Crystal  Symmetry  lab value  Theory  Result
orthorhombic RbCoO2  #33  RbCoO2 (orthorhombic, Pbca): density = 4.46 g/cm³ (powder, directly measured, not X-ray density)  r2SCAN+U  calculated density 4.43 g/cm3
tetragonal MgInAlTe4  #82  -  r²SCAN  calculated density 4.68 g/cm3; energy above the convex hull of competing phases -1 meV atom⁻¹; cohesive energy (E_coh) 3.08 eV per atom
monoclinic ZnCo2O3  #9  -  PBE+U  calculated density 5.19 g/cm3
orthorhombic BeFe2(SO4)F4  #38  -  r2SCAN+U  calculated density 3.50 g/cm3; energy above the convex hull of competing phases 11 meV atom⁻¹
tetragonal TiVH  #129  -  r²SCAN  calculated density 5.02 g/cm3; energy above the convex hull of competing phases 46 meV atom⁻¹; cohesive energy (E_coh) 4.13 eV per atom; electronic density of states at the Fermi level N(EF) 0.70 per eV per atom
tetragonal AcRu2Ge2  #139  -  r²SCAN  calculated density 9.64 g/cm3; energy above the convex hull of competing phases -177 meV atom⁻¹; cohesive energy (E_coh) 5.47 eV per atom; electronic density of states at the Fermi level N(EF) 0.32 per eV per atom
rock-salt CdS  #225  CdS (P63mc): cohesive energy = 132 kcal/mol; CdS (phase not stated): density = 4.82 g/cm³ (single crystal, hexagonal, class 6mm)  r2SCAN+rVV10  calculated density 6.00 g/cm3; energy above the convex hull of competing phases 38 meV atom⁻¹; cohesive energy (E_coh) 2.95 eV per atom
tetragonal BaLaFeO4  #107  -  r2SCAN+U  calculated density 6.50 g/cm3
orthorhombic NaOCN  #43  -  GGA-PBE  calculated density 1.55 g/cm3; energy above the convex hull of competing phases 20 meV atom⁻¹; cohesive energy (E_coh) 5.28 eV per atom
orthorhombic SrCaSiO4  #62  SrCaSiO4 (α'L, Pna21): density = 3.946 g/cm³ (X-ray density)  r²SCAN  calculated density 3.49 g/cm3; energy above the convex hull of competing phases 7 meV atom⁻¹; cohesive energy (E_coh) 6.15 eV per atom
Y5Fe2O12  C2/m  -  PBE+U  calculated density 5.12 g/cm3
wurtzite-stannite Cu2CdSiSe4  -  -  r²SCAN  calculated density 5.40 g/cm3; energy above the convex hull of competing phases -3 meV atom⁻¹; cohesive energy (E_coh) 3.43 eV per atom
KLiS  P213  -  r²SCAN  calculated density 1.83 g/cm3; energy above the convex hull of competing phases 68 meV atom⁻¹; cohesive energy (E_coh) 3.15 eV per atom
orthorhombic AgNiPt2O6  #71  -  r2SCAN+U  calculated density 9.61 g/cm3; energy above the convex hull of competing phases 52 meV atom⁻¹; electronic density of states at the Fermi level N(EF) 0.10 per eV per atom
orthorhombic NiAlP  #62  -  GGA-PBE  calculated density 4.87 g/cm3; energy above the convex hull of competing phases 119 meV atom⁻¹; cohesive energy (E_coh) 4.36 eV per atom; electronic density of states at the Fermi level N(EF) 0.08 per eV per atom
TiVI6  P-31m  -  r2SCAN+rVV10  calculated density 5.03 g/cm3; energy above the convex hull of competing phases -10 meV atom⁻¹; cohesive energy (E_coh) 3.18 eV per atom